{"compound": "corundum (aluminum oxide)", "system": "defect pair of interstitial hydrogen and an oxygen vacancy (H_i–V_O), charge -1, atom: Al with 1 H at 1.78 Å and 4 O at 1.92 to 2.14 Å, 1.4 Å from the defect", "method": "r2SCAN ΔSCF", "remark": "such values missed their lab check, which had only other elements", "Al 2p core-level shift (CLS) referenced to the ideal bulk crystal [eV]": -1.22, "initial-state term of ΔEB(Al 2p) (defective minus perfect crystal) [eV]": -0.57, "final-state relaxation contribution to the Al 2p BE shift from the perfect-lattice value [eV]": -0.65}
{"compound": "the aqueous equilibrium [HfCl(OH)5]²⁻ + Cl⁻ + H⁺ ⇌ [HfCl2(OH)4]²⁻ + H2O", "method": "DLPNO-CCSD(T)/CBS//B3LYP-D4 plus ωB97M-V/SMD solvation with no outer waters and a literature proton hydration energy", "remark": "not checked against measurements, and ωB97M-V/SMD's mean absolute error on binding constants is 8.1 log units", "decadic logarithm of Keq at 25 °C": 14.6}